Simulation summary

With ωB97X-D3(BJ), we obtain for gaseous SnMeBr3 (name: tribromo(methyl)tin) a Hirshfeld charge q(Sn) of 0.47 e, a Hirshfeld charge on the CH₃ ligand of -0.02 e and a Hirshfeld partial charge on each bromine atom of -0.15 e.
With rev-vdW-DF2 on r2SCAN+rVV10 geometries, we obtain for one Sr atom on defect-free freestanding single-layer 1H-MoTe₂ (remark: not checked against measurements; assumes that the spin changes freely) a barrier to cross the sheet from its landing position of 2.98 eV.
With LDA, we obtain for rock salt ZnO with Ca on 50% of the cation sites (stress-free, one quasi-random Zn24Ca24O48 cell) (remark: the same calculation in r2SCAN+rVV10 missed its lab check) an energy relative to the wurtzite phase of -41.5 meV per formula unit.
With HSE06 ΔSCF, we obtain for a Si atom (bonded to 3 C at 1.90 Å; 0.0 Å from the defect's centre; 0.7 Å into the 4H-SiC from the interface at the Si face (0001) of 4H-SiC) at a Si dangling bond (backed by three C) (charge 0; spin moment 1 μB; 0.7 Å into the 4H-SiC from the interface at the Si face (0001) of 4H-SiC) in a stack of nitrided SiO₂ on the (0001) and (000-1) faces of 4H-SiC (remark: atoms' shifts narrowly missed their lab check; one small model of the interface; the mean of any spin-split line; the frozen core made Si's shifts 12% too large in test molecules) a ΔEB(Si 2p) relative to the same atom in the defect-free system of -0.10 eV.